Simulation summary

r²SCAN gives Au14ZnSn (space group P4/mmm) an electrons per atom (filled shells, Au 5d) of 9.8, a band centre from the Fermi level (filled shells, Au 5d) of -4.48 eV, an electrons per atom (filled shells, Zn 3d) of 10, a band centre from the Fermi level (filled shells, Zn 3d) of -7.81 eV, an electrons per atom (filled shells, Sn 5s) of 1.6 and a band centre from the Fermi level (filled shells, Sn 5s) of -7.82 eV.
HSE06 predicts that La2GeSe (space group P4/mmm) has a calculated band gap of 0.00 eV.
r2SCAN+rVV10 shifted to the HSE06 gap predicts that C24H26Co (space group P-1) has a refractive index at 589 nm (at 52° from b) of 1.75, a refractive index at 589 nm (at 38° from c) of 1.86 and a refractive index at 589 nm (at 49° from b) of 2.07.
r2SCAN+rVV10 predicts that Ba8Sb5Cl (space group No. 82) has a distance to the next valence band of 0.00 eV.
r²SCAN gives BiIn7Mg4 (space group No. 12) (remark: metallic, and in good metals electrons carry most of the heat) a bulk over shear modulus of 4.46, a longitudinal sound speed of 2.99 km/s, a transverse sound speed of 1.24 km/s, a mean sound speed of 1.40 km/s, a Debye temperature of 143 K and a minimum lattice thermal conductivity of 0.36 W/(m K).
r²SCAN predicts that AgSrBa (space group No. 107) has an energy of formation of -0.17 eV per atom.
r²SCAN gives SnTiGeO6 (space group No. 163) a mean Bader charge (Ti) of 2.37 e, a mean Bader charge (Sn) of 2.64 e, a mean Bader charge (Ge) of 2.57 e and a mean Bader charge (O) of -1.26 e.
r2SCAN+rVV10 predicts that C34H44 (space group No. 2) has an energy of formation of -0.10 eV per atom.